Computed values

Task: estimate the r²SCAN+rVV10 result for RuCp2 adsorbed on W(110), with half a layer of O in threefold hollows (2×1) (intact molecule, surface coverage 0.88 nm^-2).
Answer: net Bader charge on the adsorbate 0.08 e and work function change on adsorption -0.68 eV

Task: estimate the rev-vdW-DF2 result for Cp adsorbed on Co/Si-terminated CoSi2(110).
Answer: net Bader charge on the adsorbate -1.99 e, work function change on adsorption (one adsorbate per 1.21 nm²) -0.67 eV and highest harmonic wavenumber of the adsorbate 3050 cm-1

Task: estimate the r²SCAN+rVV10 result for SiMe4 adsorbed on amorphous SiO2 with 4.1 OH per nm² (intact molecule, surface coverage 0.69 nm^-2) (remark: one small patch, and a learned potential made the glass; the surface is metastable, as it has a lower form).
Answer: net Bader charge on the adsorbate 0.04 e and vacuum level shift on adsorption -0.06 eV

Task: estimate the rev-vdW-DF2 result for Ru(0001) with adsorbed CCHCHCHC.
Answer: net Bader charge on the adsorbate -0.97 e, work function change on adsorption (one adsorbate per 1.02 nm²) -0.60 eV and highest harmonic wavenumber of the adsorbate 3062 cm-1

Task: estimate the r²SCAN+rVV10 result for WCl6 adsorbed on the (0001) face of β-Si3N4 carrying 6.0 × 10¹⁴ cm⁻² NH2 and 6.0 × 10¹⁴ cm⁻² NH (intact molecule, surface coverage 0.67 nm^-2) (remark: the gap nearly closes, so it's sensitive to the cell and method).
Answer: net Bader charge on the adsorbate -0.43 e, vacuum level shift on adsorption 1.52 eV and magnitude of the adsorbate's Hirshfeld spin moment 0.42 μB

Task: estimate the rev-vdW-DF2 result for a N(CH3)2 adsorbate on γ-phase TiAl(110) with Al termination.
Answer: net Bader charge on the adsorbate -0.94 e, work function change on adsorption (one adsorbate per 1.37 nm²) -0.36 eV and highest harmonic wavenumber of the adsorbate 3009 cm-1

Q: What does rev-vdW-DF2 give for Mo(NH)F3 adsorbed on the Mo/N-terminated (001) surface of β-Mo2N?
A: The net Bader charge on the adsorbate is -1.36 e, the work function change on adsorption (one adsorbate per 1.08 nm²) is -0.03 eV and the highest harmonic wavenumber of the adsorbate is 3397 cm-1.

Q: What does rev-vdW-DF2 give for CN adsorbed on N/Ti-terminated TiN(100)?
A: The net Bader charge on the adsorbate is -0.79 e, the work function change on adsorption (one adsorbate per 1.07 nm²) is 0.87 eV and the highest harmonic wavenumber of the adsorbate is 2004 cm-1.

Task: estimate the r²SCAN+rVV10 result for Ru(EtCp)2 adsorbed on a free monolayer of MoS2, with one top S in 16 missing (intact molecule, surface coverage 0.72 nm^-2) (remark: the gap nearly closes, so it's sensitive to the cell and method).
Answer: net Bader charge on the adsorbate 0.02 e and vacuum level shift on adsorption -0.29 eV

Q: What does r²SCAN+rVV10 give for HBr on the bare In0.5Ga0.5As(110) surface (intact molecule, surface coverage 0.69 nm^-2) (remark: the alloy is an ordered stand-in; at best metastable, as a reacted form is lower in r2SCAN+rVV10)?
A: The net Bader charge on the adsorbate is 0.02 e and the vacuum level shift on adsorption is -0.27 eV.

Q: What does r²SCAN+rVV10 give for SiMe4 adsorbed on Si(100)-(2×1), with one H on each dimer atom (coverage 0.85 per nm², intact)?
A: The net Bader charge on the adsorbate is -0.01 e and the vacuum level shift on adsorption is -0.05 eV.

Q: What does r²SCAN+rVV10 give for TaCl5 adsorbed on Cl-terminated Ge(100)-(2×1) with one Cl per dimer atom (intact molecule, surface coverage 0.78 nm^-2)?
A: The net Bader charge on the adsorbate is -0.06 e and the vacuum level shift on adsorption is 0.09 eV.